| compound | symmetry | case | theory | remark | result |
|---|---|---|---|---|---|
| Ge replacing Al at the (112)[1-10] STGB in θ-CuAl2 | - | Γ = 1/0.83 atoms/nm² | r²SCAN | not checked against measurements; the fracture surfaces are metastable | Rice-Wang embrittlement energy per solute atom, signed negative for embrittlers and positive for cohesion enhancers, solute at its lowest-energy site on either fracture surface -1.10 eV; work of separation with solute minus that without, per area (solute at the most stable site of either fracture surface) -0.21 J m⁻²; free-surface segregation energy ΔE_seg^FS in CuAl2, relative to the solute on a substitutional bulk site, for the most stable site on either fracture surface (negative = segregation favored) -1.14 eV |
| interstitial In near the interface of amorphous SiO2 on amorphous InGaZnO4 (model 2) | - | on the a-SiO2 side, 3.7 Å from interface 2, bonds to O: 4 at charge +3, 1 at charge +1 | HISS | one site in one model; a metastable level in HSE06; includes a wider rearrangement of the stack; not converged with the cell's size; the same calculation in HSE06 missed its lab check | E_t − E_v (+2/+1), a-InGaZnO4 2.74 eV |
| amorphous In-Ga-Zn oxide (In:Ga:Zn = 1:4:1) | - | O atom (bonded to 3 Ga; 1.55 Å from the defect) at interstitial H (charge -1; as a hydroxyl; nearest metals Ga at 2.5 Å, Zn at 2.5 Å, Ga at 2.5 Å, Ga at 2.5 Å and Ga at 2.7 Å) | LAK on r²SCAN geometries | such values missed their lab check; a learned potential made the glass; metals trap two of the electrons, and in HSE06 such forms are almost never as stable as charge +1; includes a lasting rearrangement of the glass | C_Q (e²qQ/h) of ¹⁷O 4.27 MHz |
| m-hafnium(IV) oxide | - | carbon–magnesium complex (C_O–Mg_Hf), charge +1, spin 1/2, on the O site with 3 Hf at a mean 2.08 Å, about C1 symmetry, nucleus: Hf with 7 O at 2.01 to 2.27 Å and 1 C at 2.66 Å, 2.66 Å from the atom with the most spin | PBEsol on HSE06 geometries | the isotropic part lacks core polarization | isotropic hyperfine coupling constant of ¹⁷⁷Hf 25.7 MHz; ¹⁷⁷Hf anisotropic hyperfine parameter b (A∥ = a + 2b) 1.42 MHz |
| Si-site vacancy in the interface region of Al2O3 on a 4H-SiC(0001) substrate | - | 5.9 Å into the 4H-SiC from interface 1, the Si face, (0001), of 4H-SiC against Al2O3, at a site bonded to 4 C, Fermi level at the VBM of 4H-SiC, against Si | HISS | one site in one model; the defect moves or rebonds away from this site; not checked against measurements | E^f (q = +2) 4.17 eV; E^f (q = +1) 5.73 eV; E^f (q = 0) 8.06 eV |
| ordered Hf0.5Zr0.5O2 | Pc | aluminum–lanthanum complex (Al_Zr–La_Hf), polar orthorhombic phase, Hf and Zr in alternate (001) planes, charge -1, spin 1/2, about C1 symmetry, nucleus: La with 8 O at 2.32 to 2.77 Å, part of the defect, 2.49 Å from the atom with the most spin | HSE06 | this charge is never the stable one; the isotropic part lacks core polarization | isotropic HFCC for lanthanum-139 43.4 MHz; lanthanum-139 axial hyperfine parameter b (with A∥ = a + 2b) 18.3 MHz |
| SiH2CH3 adsorbate on tetragonal MoSi2(112) (Si termination) precovered with N(CH3)2 at 4.0 nm⁻² | - | supercell area of 1.24 nm² | rev-vdW-DF2 | - | net Bader charge of the adsorbate -0.02 e; ΔWF on adsorption 0.03 eV; largest harmonic frequency of the adsorbed species 3041 1/cm |
| β-Si3N4(0001) surface terminated with 6.0 NH2 and 6.0 NH per nm² | - | band of the twist of NH2 bonded to Ru and Si (mixed with the wag of NH2 bonded to Ru and Si; one mode per cell) at the reacting site after the step Ru(chd)(CO)3 → Ru(chd)(CO)2* + CO (chd = 1,3-cyclohexadiene), 1.5 nm² surface cell | rev-vdW-DF2 | not checked against measurements; the product may have lower forms | IR intensity per cell with the field normal to the surface 15 km/mol |
| SiMe3Cl adsorbed on α-cristobalite SiO2(101) with 4.9 OCH3 per nm² | - | non-dissociative adsorption, θ = 0.61 nm⁻² | r²SCAN+rVV10 | distant slab atoms move, so it may depend on the cell's size | deformation energy of the substrate 0.08 eV; adsorbate preparation energy 0.01 eV; adsorbate-slab interaction energy, excluding deformation energies -0.49 eV; change in nonlocal dispersion energy on adsorption -0.33 eV |
| Ti3AlC(001)/amorphous HfO2/Ti3AlC(001) | - | Ti atom (bonded to 2 C at 2.08 to 2.09 Å, 1 O at 2.08 Å and 2 Al at 2.86 to 2.91 Å; bonded to the added O; 2.1 Å into the electrode from the electrode's other outer plane) at interstitial O (4.0 Å into the electrode from the electrode's outer plane) in a stack | PBEsol ΔSCF on r²SCAN geometries | atoms' shifts narrowly missed their lab check; one small model of the interface; the stack's own moments are left out | Ti 2p3/2 BE (vs. E_F, calibrated to one measured line) 454.89 eV; Ti 2p binding energy shift with respect to the average peak position within the electrode without the defect 0.27 eV; ΔE_init(Ti 2p) relative to the mean binding energy inside the electrode of the defect-free cell 0.24 eV; core-hole relaxation part of the Ti 2p chemical shift with respect to the average line inside the electrode in the pristine structure 0.03 eV |
| cubic zinc telluride | F-43m | zinc-site copper (Cu_Zn), net magnetization 1 μB (q = 0), 0 μB (q = -1) | r²SCAN | depends on the cell's size | mass-weighted displacement ΔQ between charge states 0 and -1 1.34 amu^½ Å; largest atom displacement on changing charge state, 0/-1 0.04 Å |
| wurtzite aluminium nitride | - | aluminum-site iridium (Ir_Al), charge +1, spin 1/2, about C1 symmetry, nucleus: N with 3 Al at 1.87 to 1.92 Å and 1 Ir at 1.99 Å, 1.99 Å from the atom with the most spin | r²SCAN on HSE06 geometries | in a test radical the isotropic part was over 25% off the all-electron value | ¹⁴N Fermi contact hyperfine constant 13.7 MHz; axial part b of the ¹⁴N hyperfine interaction (A∥ = a_iso + 2b) 6.69 MHz |